Computed values

Q: What does r2SCAN give for Zr3TiSi4O16 in C2?
A: The density ρ is 4.959 g/cm³, the mean nearest-neighbor separation is 1.726 Å, the lattice parameter a is 6.646 Å, the b-axis lattice constant is 10.46 Å, the c-axis length is 6.646 Å and the β (conventional cell) is 90.01 °.

Q: What does PET-MAD-S 1.6+D3(BJ) (machine-learned potential) give for Ba2TeH2 in I4/mmm?
A: The Hill-averaged shear modulus GH is 22.33 GPa, the Young's modulus E in the Hill approximation is 54.95 GPa, the Poisson's ratio (Hill) is 0.230, the longitudinal sound velocity vl (polycrystalline) is 3.531 km s⁻¹, the speed of sound (shear waves, polycrystal) is 2.090 km s⁻¹ and the elastic Debye temperature θD is 231.9 K.

Q: What does r2SCAN+SOC give for a (110)-oriented surface of HgSeTeZn in Pmn2_1 (7.7 Å slab)?
A: The E_vac − E_CBM is 4.07 eV.

Task: estimate the HSE06 result for the point defect Sn_Bi in BiCu4Mg in F-43m (sublattice concentration 1/4) (remark: doubtful).
Answer: energy of substitution -0.58 eV

Task: estimate the r2SCAN result for the point defect I_Br in Ba2Br2FH in P-4m2 (sublattice concentration 1/8).
Answer: lattice parameter a 4.561 Å, c-axis length 7.459 Å, doped-site bond distance d_avg, averaged over the 9 nearest neighbours 3.488 Å and volume change per atom 1.936 %

Task: estimate the AM05 result for the (001) surface of Tl2HgBr4 in C2/m (7.7 Å film).
Answer: theoretical lowest direct bandgap 2.561 eV

Task: estimate the HSE06 result for a (0001)-oriented surface of Co2NiTa in R-3m (18.5 Å slab) (remark: doubtful: it includes the strain energy of another functional's geometry).
Answer: surface energy γ 0.48 J m⁻²

Q: What does r2SCAN give for the point defect Ni_W in BW2 in I4/mcm (sublattice concentration 1/16)?
A: The lattice parameter a is 5.543 Å, the c-axis length is 4.719 Å, the doped-site bond distance d_avg, averaged over the 15 nearest neighbours is 2.729 Å and the volume change per atom is -1.476 %.

Task: estimate the SOGGA result for the point defect Cd_Au in AuRu2Y3 in P4/mmm (sublattice concentration 1/4).
Answer: mean density of states in a window of roughly ±0.4 eV centred on EF 0.554 states/eV per atom

Task: estimate the HSE06 result for the point defect Sn_Zn in GaRu2Sc4Zn in R-3m (sublattice concentration 1/4).
Answer: mean density of states in a window of roughly ±0.4 eV centred on EF 0.417 states/eV per atom

Task: estimate the r2SCAN result for the (001) surface of W3GaAl3Ge2 in C2 (20.0 Å film).
Answer: mean nearest-neighbor separation 2.604 Å, film thickness measured between the outermost atomic centers 18.33 Å and separation of the closest pair of atoms 2.573 Å

Q: What does PBEsol give for the point defect Ge_Rh^{×} in BaGe2PdRh in I-4m2 (vs. pure elements, 25 atoms/cell)?
A: The energy of formation is 1.26 eV.

Task: estimate the Stillinger-Weber (force field) result for Cd2HgTe3 in Cc.
Answer: V/N 33.9 Å3/atom

Task: estimate the r2SCAN result for the point defect Mo_Sr in tetragonal HfO3Sr (sublattice concentration 1/8) (remark: doubtful: the cell's symmetry or starting geometry may have kept it from a lower structure).
Answer: energy of substitution 7.76 eV

Task: estimate the HSE06 result for the point defect Cd_Ga in AlGaSb2 in Pca2_1 (sublattice concentration 1/8).
Answer: theoretical energy of the lowest unoccupied state relative to the highest occupied state 0.000 eV

Task: estimate the LDA result for a (100)-oriented surface of Cu2Si2Yb in I4/mmm (5.9 Å slab) (remark: doubtful: it includes the strain energy of another functional's geometry).
Answer: surface energy γ 1.64 J m⁻²

Task: estimate the PBEsol result for a (110)-oriented surface of Fe4RhTi5 in P4/mmm (6.2 Å slab).
Answer: net magnetization 0.10 μB/atom

Q: What does HSE06 give for the point defect P_S (site 1 of 5) in Ba3Cs2Cu2S10Sb2 in P-1 (sublattice concentration 1/20)?
A: The energy of substitution is 1.90 eV.

Q: What does PBEsol give for Ba3Hg2P4 in C2/m?
A: The formation energy from the elements is -0.77 eV/atom.

Task: estimate the r2SCAN+D3(BJ)-ATM result for a neutral Nb interstitial in BaNb5O8 in P4/m (28-atom cell, from the pure elements).
Answer: energy of formation 7.66 eV

Q: What does PBEsol+DMFT give for the point defect Se_Ag^{×} in Ag2S6SeV3 in P31m (supercell of 36 atoms)?
A: The maximum long-time d-shell magnetic moment in the paramagnetic phase is 0.346 μB and the largest instantaneous d-shell magnetic moment is 1.833 μB.

Q: What does r2SCAN+rVV10 give for the point defect O_i^{×} in CuK4RbSb2 in R-3m (vs. pure elements, 32 atoms/cell)?
A: The energy of formation is -2.41 eV.

Task: estimate the PBEsol result for the point defect Ge_As (next to 2 Ga and 2 In) in As3GaIn3Sb in Pmm2 (sublattice concentration 1/12).
Answer: theoretical energy of the lowest unoccupied state relative to the highest occupied state 0.000 eV

Q: What does PBEsol give for Li3ClI2 in Imm2?
A: The V/N is 27.4 Å3/atom.

Q: What does PET-MAD-S 1.6 (machine-learned potential) give for a (101)-oriented surface of MoNTa in P4/nmm (8.6 Å slab)?
A: The surface energy γ is 3.36 J m⁻².

Q: What does r2SCAN give for CuGaBr4 in I-4?
A: The formation energy from the elements is -0.90 eV/atom.

Task: estimate the r2SCAN result for the point defect Al_Sb^{×} (next to 4 Al) in Al7As4GaSb4 in R3 (supercell of 32 atoms).
Answer: average outward displacement of the defect's nearest neighbors -0.143 Å and largest host-atom relaxation distance 0.352 Å

Task: estimate the r2SCAN result for a (0001)-oriented surface of GaMg3 in R-3m (9.9 Å slab).
Answer: surface energy γ 0.62 J m⁻²

Q: What does HSE06 give for Hg2MgSSeTe in P1?
A: The Hill-averaged shear modulus GH is 16.48 GPa, the Young's modulus E in the Hill approximation is 44.32 GPa, the energy of mixing ΔE_mix (reference states: MgHg2STe2 and MgHg2SSe2, both in space group Cm) is -7.569 meV/atom, the Poisson's ratio (Hill) is 0.345, the longitudinal sound velocity vl (polycrystalline) is 3.315 km s⁻¹ and the speed of sound (shear waves, polycrystal) is 1.614 km s⁻¹.

Q: What does HSE06 give for the point defect Cu_Au^{×} (next to 10 Au and 2 Cu) in Au8Cu in I4/mmm (27-site supercell, μ_Cu at the Cu-rich limit) (remark: doubtful: it includes the strain energy of another functional's geometry)?
A: The energy of formation is -0.12 eV.

Task: estimate the PBEsol result for a (010)-oriented surface of Ag5F6 in C2/m (14.6 Å slab).
Answer: mean density of states in a window of roughly ±0.2 eV centred on EF 0.532 states/eV per atom

Q: What does LDA give for Al3Hf2Ti2 in Cmmm?
A: The mean density of states in a window of roughly ±0.4 eV centred on EF is 0.631 states/eV per atom.